Calculated properties

Crystal  Symmetry  Method  Result
monoclinic NaSmCoWO₆  P2₁  r2SCAN+U  nearest-neighbour bond length d(W–O) 1.81 angstrom; nearest-neighbour bond length d(Co–O) 2.07 angstrom; nearest-neighbour bond length d(Sm–O) 2.32 angstrom; nearest-neighbour bond length d(Na–O) 2.33 angstrom
rhombohedral Yb₂Ni₇  R3̄m  r²SCAN  closest Ni–Ni contact distance 2.39 angstrom; nearest-neighbour bond length d(Yb–Ni) 2.81 angstrom
monoclinic Cs₂CoBr₄  P2₁/m  r2SCAN+U+rVV10  nearest-neighbour bond length d(Co–Br) 2.40 angstrom; nearest-neighbour bond length d(Cs–Br) 3.52 angstrom
Tl2SrI8  C2/m  r2SCAN+rVV10  nearest-neighbour bond length d(Tl–I) 2.75 angstrom; nearest-neighbour bond length d(Sr–I) 3.28 angstrom
MgSi  Cmcm  r²SCAN  closest Si–Si contact distance 2.37 angstrom; nearest-neighbour bond length d(Mg–Si) 2.74 angstrom
tetragonal CaNi₄Si₆  I4̄2m  r²SCAN  nearest-neighbour bond length d(Ni–Si) 2.19 angstrom; nearest-neighbour bond length d(Ca–Si) 2.98 angstrom
monoclinic Cs₂Rb₃LiI₆  C2/m  r2SCAN+rVV10  nearest-neighbour bond length d(Li–I) 3.10 angstrom; nearest-neighbour bond length d(Rb–I) 3.55 angstrom; nearest-neighbour bond length d(Cs–I) 3.74 angstrom
La2Ru3B5  C2  r²SCAN  closest B–B contact distance 1.69 angstrom; nearest-neighbour bond length d(Ru–B) 1.96 angstrom; nearest-neighbour bond length d(La–B) 2.71 angstrom
rhombohedral Y₄Pd₂Ag  R3̄m  r²SCAN  nearest-neighbour bond length d(Y–Pd) 2.95 angstrom; nearest-neighbour bond length d(Y–Ag) 3.07 angstrom
tetragonal In₄PbBi₃  I4/mcm  r2SCAN+rVV10  nearest-neighbour bond length d(Pb–Bi) 3.22 angstrom; closest In–In contact distance 3.29 angstrom
orthorhombic NbIrP  Pnma  r²SCAN  nearest-neighbour bond length d(Ir–P) 2.33 angstrom; nearest-neighbour bond length d(Nb–P) 2.49 angstrom
monoclinic ordered CuTe₀.₅Se₁.₅  Cc  r²SCAN  nearest-neighbour bond length d(Cu–Se) 2.39 angstrom; nearest-neighbour bond length d(Te–Se) 2.55 angstrom
orthorhombic YRhAgAu  Pmmm  r²SCAN  nearest-neighbour bond length d(Ag–Au) 2.86 angstrom; nearest-neighbour bond length d(Y–Rh) 2.86 angstrom
hexagonal HfInH  P6̄m2  r²SCAN  nearest-neighbour bond length d(Hf–H) 1.93 angstrom; nearest-neighbour bond length d(In–H) 3.11 angstrom
monoclinic Ni₃ZnSi₅  C2/c  r²SCAN  nearest-neighbour bond length d(Ni–Si) 2.28 angstrom; nearest-neighbour bond length d(Ni–Zn) 2.38 angstrom
tetragonal Tl₂VCl₆  I4/mmm  r2SCAN+U+rVV10  nearest-neighbour bond length d(V–Cl) 2.30 angstrom; nearest-neighbour bond length d(Tl–Cl) 3.40 angstrom
triclinic C₆H₄O₂NCl  P1̄  r2SCAN+rVV10  nearest-neighbour bond length d(H–O) 1.05 angstrom; nearest-neighbour bond length d(C–H) 1.08 angstrom; nearest-neighbour bond length d(C–O) 1.22 angstrom; nearest-neighbour bond length d(C–N) 1.33 angstrom; closest C–C contact distance 1.38 angstrom; nearest-neighbour bond length d(C–Cl) 1.72 angstrom
tetragonal CaPd₉Sb₂  P4/mmm  r²SCAN  nearest-neighbour bond length d(Pd–Sb) 2.75 angstrom; closest Pd–Pd contact distance 2.80 angstrom; nearest-neighbour bond length d(Ca–Pd) 2.86 angstrom
cubic TaNb₂W  Fm3̄m  r²SCAN  nearest-neighbour bond length d(Nb–W) 2.83 angstrom; nearest-neighbour bond length d(Ta–Nb) 2.83 angstrom
hexagonal Zr₆CoBi₂  P6̄2m  r²SCAN  nearest-neighbour bond length d(Zr–Co) 2.61 angstrom; nearest-neighbour bond length d(Zr–Bi) 3.04 angstrom
tetragonal CoNi₁₂Al₃  P4/mmm  r²SCAN  nearest-neighbour bond length d(Co–Ni) 2.46 angstrom; closest Ni–Ni contact distance 2.46 angstrom; nearest-neighbour bond length d(Ni–Al) 2.48 angstrom
AcScGeO5  C2/c  r²SCAN  nearest-neighbour bond length d(Ge–O) 1.76 angstrom; nearest-neighbour bond length d(Sc–O) 1.98 angstrom; nearest-neighbour bond length d(Ac–O) 2.37 angstrom
monoclinic Nb₆FeRu₅  C2/m  r²SCAN  nearest-neighbour bond length d(Nb–Fe) 2.66 angstrom; nearest-neighbour bond length d(Nb–Ru) 2.69 angstrom
orthorhombic MgCd₂MnTe₄  Pmm2  r2SCAN+rVV10  nearest-neighbour bond length d(Mn–Te) 2.72 angstrom; nearest-neighbour bond length d(Mg–Te) 2.78 angstrom; nearest-neighbour bond length d(Cd–Te) 2.82 angstrom
YCuS2  P-421m  r²SCAN  nearest-neighbour bond length d(Cu–S) 2.44 angstrom; nearest-neighbour bond length d(Y–S) 2.66 angstrom
tetragonal Ti₂MnFePt₂Ga₂  P4̄m2  r²SCAN  nearest-neighbour bond length d(Ti–Fe) 2.62 angstrom; nearest-neighbour bond length d(Ti–Pt) 2.62 angstrom; nearest-neighbour bond length d(Fe–Ga) 2.64 angstrom; nearest-neighbour bond length d(Pt–Ga) 2.64 angstrom; nearest-neighbour bond length d(Mn–Ga) 2.68 angstrom
V2CoRh3  Cmmm  r²SCAN  nearest-neighbour bond length d(V–Rh) 2.57 angstrom; nearest-neighbour bond length d(Co–Rh) 2.61 angstrom
Hf2RuB2  P4/mbm  r²SCAN  closest B–B contact distance 1.85 angstrom; nearest-neighbour bond length d(Hf–B) 2.49 angstrom; nearest-neighbour bond length d(Ru–B) 2.49 angstrom
tetragonal VMn₂Ru₃  P4/mmm  r²SCAN  nearest-neighbour bond length d(V–Ru) 2.56 angstrom; nearest-neighbour bond length d(Mn–Ru) 2.59 angstrom
hexagonal Ti₆GaSb₂  P6̄2m  r²SCAN  nearest-neighbour bond length d(Ti–Ga) 2.52 angstrom; nearest-neighbour bond length d(Ti–Sb) 2.76 angstrom
RbAgLaBr5  C2/c  r2SCAN+rVV10  nearest-neighbour bond length d(Ag–Br) 2.68 angstrom; nearest-neighbour bond length d(La–Br) 2.91 angstrom; nearest-neighbour bond length d(Rb–Br) 3.34 angstrom
cubic Ra₂HgSn  Fm3̄m  r²SCAN  nearest-neighbour bond length d(Ra–Hg) 3.76 angstrom; nearest-neighbour bond length d(Ra–Sn) 3.76 angstrom